First-principles data

amorphous InGaZnO4, Zn atom (bonded to 4 O; 3.46 Å from the defect) at an O vacancy (charge +2; the missing O was bonded to 2 Ga and 1 Zn; nearest metals Ga at 2.3 Å, Zn at 2.4 Å, Ga at 2.4 Å, Ga at 3.1 Å and In at 3.5 Å) by HSE06 on r2SCAN geometries (remark: such values missed their lab check; a learned potential made the glass) => quadrupole coupling C_Q of ⁶⁷Zn 20.3 MHz